Calculated properties

[r2SCAN+D3(BJ)] (100) Mg2ScZn surface in I4/mmm, #139, 4.5 Å film: calculated band gap = 0.00 eV
[hybrid DFT (HSE06)] Pt7In3 in P-1, #2, Ni on the Pt site (site 1 of 4), 1 in 21 (remark: doubtful: it includes the strain energy of another functional's geometry): substitution energy = 0.62 eV
[DFT (r2SCAN)] cubic RbCdF3, In on the Cd site, 1 in 7: a-axis lattice constant = 4.439 Å, average distance from the dopant site to its 6 nearest neighbors = 2.130 Å, ΔV/V (per-atom volumes) = 0.772 %
[DFT (LDA)] Rh3NiGa2 in P4/mmm, Pb substituting for Ga, 1 in 8: DOS near E_F (about ±0.4 eV) = 0.944 states/eV per atom, near-E_F spin polarization = -22.28 %, total magnetization of the cell = 3.714 Bohr magnetons, largest atomic spin magnetic moment = 0.599 Bohr magnetons
[hybrid DFT (HSE06)] Al3Ga2N3As2 in C2, #5: calculated band gap = 1.96 eV
[DFT (r2SCAN)] Si4C in C2, neutral Si vacancy (site 2 of 5), 40-atom cell (remark: doubtful: the result may have an error that comes from the set-up or the analysis): average outward movement of the atoms coordinating the defect site = 0.243 Å
[r2SCAN+rVV10] LaYSiO5 in Pc, #7: ΔH_f = -3.66 eV per atom
[TM] BiSbSe2Te in P21/m, #11, two-dimensional structure, 1 layer (remark: doubtful: it includes the strain energy of another functional's geometry): ΔH_f = -0.24 eV per atom